Calculations on the potassium silver hafnium telluride K2Ag2HfTe4 [C222] with r²SCAN + SOC yield a valence spin splitting of 10 meV, a valence spin splitting coefficient α of 0.19 eV Å, a conduction spin splitting of 6 meV and a conduction spin splitting coefficient α of 0.23 eV Å.
Calculations on Rb4AgBr5 [I4] with r²SCAN + SOC yield a valence spin splitting of 2 meV and a conduction spin splitting of 0.00 meV.
Calculations on C6H18F4GeP2 [P21/c] with r²SCAN + SOC yield a valence spin splitting of 0.00 meV, a valence spin splitting coefficient α of 0.00 eV Å, a conduction spin splitting of 0.00 meV and a conduction spin splitting coefficient α of 0.00 eV Å.
With r²SCAN + SOC, we obtain for C5H9ClN6O2 [P21] a valence spin splitting of 0.00 meV and a conduction spin splitting of 0.00 meV.
Calculations on the lanthanum tin fluoride LaSnF5 [C2/c] with r²SCAN + SOC yield a valence spin splitting of 0.00 meV, a valence spin splitting coefficient α of 0.00 eV Å, a conduction spin splitting of 0.00 meV and a conduction spin splitting coefficient α of 0.00 eV Å.
With r²SCAN + SOC, we obtain for Tl2HgSnS4 [I-42m] a valence spin splitting of 0.00 meV, a conduction spin splitting of 0.00 meV and a conduction spin splitting coefficient α of 0.12 eV Å.
With r²SCAN + SOC, we obtain for Rb2Cd2Si2O7 [P-31m] a valence spin splitting of 0.00 meV, a valence spin splitting coefficient α of 0.00 eV Å, a conduction spin splitting of 0.00 meV and a conduction spin splitting coefficient α of 0.00 eV Å.
With r²SCAN + SOC, we obtain for RbNaSiS3 [P-1] a valence spin splitting of 0.00 meV, a valence spin splitting coefficient α of 0.00 eV Å, a conduction spin splitting of 0.00 meV and a conduction spin splitting coefficient α of 0.00 eV Å.
With r²SCAN + SOC, we obtain for the copper tantalum oxide CuTaO3 [C2/m] a valence spin splitting of 0.00 meV, a valence spin splitting coefficient α of 0.00 eV Å, a conduction spin splitting of 0.00 meV and a conduction spin splitting coefficient α of 0.00 eV Å.
With r²SCAN + SOC, we obtain for C17H20AlNS [P-1] a valence spin splitting of 0.00 meV, a valence spin splitting coefficient α of 0.00 eV Å, a conduction spin splitting of 0.00 meV and a conduction spin splitting coefficient α of 0.00 eV Å.
Calculations on NaBiB2O5 [C2] with r²SCAN + SOC yield a valence spin splitting of 32 meV and a conduction spin splitting of 300 meV.
With r²SCAN + SOC, we obtain for the barium strontium magnesium fluoride Ba3SrMg4F16 [Cm] a valence spin splitting of 2 meV and a conduction spin splitting of 0.00 meV.
Calculations on the potassium cerium uranium oxide K2CeUO6 [Fm-3m] with r²SCAN + SOC yield a valence spin splitting of 0.00 meV, a valence spin splitting coefficient α of 0.00 eV Å, a conduction spin splitting of 0.00 meV and a conduction spin splitting coefficient α of 0.00 eV Å.
Calculations on the mercury zinc sulfide HgZnS2 [P-4m2] with r²SCAN + SOC yield a valence spin splitting of 2 meV, a valence spin splitting coefficient α of 0.19 eV Å and a conduction spin splitting of 0.00 meV.
Calculations on CsGa3(SeO3)2F6 [P63mc] with r²SCAN + SOC yield a valence spin splitting of 0.00 meV and a conduction spin splitting of 10 meV.
Calculations on In2SiSeS2 [P-1] with r²SCAN + SOC yield a valence spin splitting of 0.00 meV, a valence spin splitting coefficient α of 0.00 eV Å, a conduction spin splitting of 0.00 meV and a conduction spin splitting coefficient α of 0.00 eV Å.
Calculations on the lithium yttrium silver telluride LiY2AgTe4 [P2/m] with r²SCAN + SOC yield a valence spin splitting of 0.00 meV, a valence spin splitting coefficient α of 0.00 eV Å, a conduction spin splitting of 0.00 meV and a conduction spin splitting coefficient α of 0.00 eV Å.
With r²SCAN + SOC, we obtain for C22H17As [P21] a valence spin splitting of 0.00 meV and a conduction spin splitting of 0.00 meV.
Calculations on the sodium bismuth scandium selenide Na3Bi2ScSe6 [C2/m] with r²SCAN + SOC yield a valence spin splitting of 0.00 meV, a valence spin splitting coefficient α of 0.00 eV Å, a conduction spin splitting of 0.00 meV and a conduction spin splitting coefficient α of 0.00 eV Å.
Calculations on Sr5H(PO4)3 [P63/m] with r²SCAN + SOC yield a valence spin splitting of 0.00 meV, a valence spin splitting coefficient α of 0.00 eV Å, a conduction spin splitting of 0.00 meV and a conduction spin splitting coefficient α of 0.00 eV Å.
With r²SCAN + SOC, we obtain for Na2(BrO3)(ClO3) [P21] a valence spin splitting of 1 meV and a conduction spin splitting of 74 meV.
With r²SCAN + SOC, we obtain for C11H13N2O2PS [P-1] a valence spin splitting of 0.00 meV, a valence spin splitting coefficient α of 0.00 eV Å, a conduction spin splitting of 0.00 meV and a conduction spin splitting coefficient α of 0.00 eV Å.
Calculations on the cesium potassium titanium selenide CsKTiSe3 [C2/m] with r²SCAN + SOC yield a valence spin splitting of 0.00 meV, a valence spin splitting coefficient α of 0.00 eV Å, a conduction spin splitting of 0.00 meV and a conduction spin splitting coefficient α of 0.00 eV Å.
With r²SCAN + SOC, we obtain for Sr4Mg3F14 [P-62m] a valence spin splitting of 0.00 meV and a conduction spin splitting of 0.00 meV.
With r²SCAN + SOC, we obtain for Rb2TaOCl5 [I4mm] a valence spin splitting of 0.00 meV and a conduction spin splitting of 0.00 meV.
Calculations on Cs3AuF6 [P4/mnc] with r²SCAN + SOC yield a valence spin splitting of 0.00 meV, a valence spin splitting coefficient α of 0.00 eV Å, a conduction spin splitting of 0.00 meV and a conduction spin splitting coefficient α of 0.00 eV Å.
Calculations on C6H7Br2N [P21/c] with r²SCAN + SOC yield a valence spin splitting of 0.00 meV, a valence spin splitting coefficient α of 0.00 eV Å, a conduction spin splitting of 0.00 meV and a conduction spin splitting coefficient α of 0.00 eV Å.
With r²SCAN + SOC, we obtain for AgAsS2 [P21] a valence spin splitting of 28 meV, a conduction spin splitting of 2 meV and a conduction spin splitting coefficient α of 0.09 eV Å.
Calculations on the rubidium magnesium bromide Rb3MgBr5 [I4/mcm] with r²SCAN + SOC yield a valence spin splitting of 0.00 meV, a valence spin splitting coefficient α of 0.00 eV Å, a conduction spin splitting of 0.00 meV and a conduction spin splitting coefficient α of 0.00 eV Å.
Calculations on La3CuO2Se3 [Pnma] with r²SCAN + SOC yield a valence spin splitting of 0.00 meV, a valence spin splitting coefficient α of 0.00 eV Å, a conduction spin splitting of 0.00 meV and a conduction spin splitting coefficient α of 0.00 eV Å.
Calculations on the strontium copper scandium telluride SrCuScTe3 [Cmcm] with r²SCAN + SOC yield a valence spin splitting of 0.00 meV, a valence spin splitting coefficient α of 0.00 eV Å, a conduction spin splitting of 0.00 meV and a conduction spin splitting coefficient α of 0.00 eV Å.
With r²SCAN + SOC, we obtain for orthorhombic PdS2 a valence spin splitting of 0.00 meV, a valence spin splitting coefficient α of 0.00 eV Å, a conduction spin splitting of 0.00 meV and a conduction spin splitting coefficient α of 0.00 eV Å.